Calculations on an N dangling bond (backed by three Ga) near the interface of Al2SiO5 on GaN(0001) (1.1 Å into the GaN from interface 2, the N face, (000-1), of GaN against Al2SiO5, total charge 0, reaction: among the atoms of N• + H2, a step that breaks N-H and forms N-H) with r2SCAN (remark: one path at one site in one model; a more direct path may be much lower; not checked against measurements) yield an energy of the transition state relative to the neutral dangling bond alone and H2 in the gas of 0.84 eV.

Calculations on a near-interface Si dangling-bond defect backed by one N and two C at nitrided SiO2 on 4H-SiC(11-20) (0.6 Å into the 4H-SiC from interface 2, total charge 0, reaction: Si• + H2 → Si-H + H) with r2SCAN+rVV10 (remark: one path at one site in one model; a doubtful saddle; no saddle lies above both ends; the same calculation in HSE06 missed its lab check) yield an energy of the transition state relative to the neutral dangling bond alone and H2 in the gas of 0.74 eV.

Calculations on a near-interface Ge dangling bond with two Si and one Ge back-bonds at SiO2 on strain-relaxed Si0.5Ge0.5(001) (0.5 Å into the Si0.5Ge0.5 from interface 2, total charge 0, reaction: Ge• + H2 → Ge-H + H) with RPBE (remark: one path at one site in one model; the released atom ends up bonded, not free; more than one step, with one saddle converged; the same calculation in HSE06 missed its lab check) yield an energy of the transition state relative to the neutral dangling bond alone and H2 in the gas of 1.85 eV.

Calculations on a •N≡Ga3 center near the SiO2 interface with polar GaN surfaces (1.0 Å into the GaN from interface 2, the N face, (000-1), of GaN against SiO2, total charge 0, reaction: N• + H2 → N-H + H) with LC-ωPBE (remark: one path at one site in one model; not checked against measurements) yield an energy of the transition state relative to the neutral dangling bond alone and H2 in the gas of 1.31 eV and a reaction energy from separated reactants to separated products of -0.25 eV.